compound & case & theory & result \\
\hline
gaseous SnMe2(OMe)2⁺ & doublet, cation of: dimethoxodimethyltin & ωB97X-D3(BJ) & Sn–C interatomic distance (central atom to ligand) 2.091 Å; shortest Sn–O bond length (central atom to ligand) 1.927 Å; longest Sn–O distance from the central atom to a ligand 2.228 Å; C-Sn-C bond angle 133 degrees; min ∠C-Sn-O 97 degrees; maximum bond angle θ(C-Sn-O) 114 degrees \\
gaseous Sn(iPr)(NMe2)2⁻ & singlet, anion of: bis(dimethylamido)(isopropyl)tin & ωB97X-D3(BJ) & Sn–C interatomic distance (central atom to ligand) 2.246 Å; shortest Sn–N bond length (central atom to ligand) 2.116 Å; longest Sn–N distance from the central atom to a ligand 2.146 Å; min ∠C-Sn-N 94 degrees; maximum bond angle θ(C-Sn-N) 98 degrees; N-Sn-N bond angle 90 degrees \\